amorphous SiO₂ with a surface OH density of 4.1 nm⁻², band of the bend of OH bonded to Si (mixed with the Si-O stretch of OH bonded to Si; motion of the slab's own bonds; one mode per cell) at the reacting site after the step O-H* + SiH2I2 → O-SiH2I* + HI, A_cell = 1.5 nm² by rev-vdW-DF2 (remark: not checked against measurements; one small patch, and a learned potential made the glass; the product may have lower forms) => I_IR per cell (E ⊥ surface) 0.9 km/mol
H-passivated Si(100)-2×1 surface made up of H–Si–Si–H dimers, band of the N-C stretch of CH3 bonded to N (one mode per cell) at the reacting site after the step Si-H* + Hf(NEtMe)4 → Si-NEtMe* + HfH(NEtMe)3, A_cell = 1.2 nm² by DFT-PBEsol (remark: not checked against measurements; the product may have lower forms) => I_IR per cell (E ⊥ surface) 22 km/mol